Simulation summary

Task: estimate the r2SCAN+rVV10 on rev-vdW-DF2 geometries result for an ordered monolayer of the carboxylic acid C11H5F17O2 (R-COOH → RCOO* + ½ H2, R = 1H,1H,2H,2H-perfluorodecyl) on bare Nb(110) (3.72 molecules per nm², 2 per cell) (remark: not checked against measurements; a carboxylate has bent over, and binds through its carbon too).
Answer: reaction energy per molecule (from the uncoated surface and the gas, negative if favourable) -4.30 eV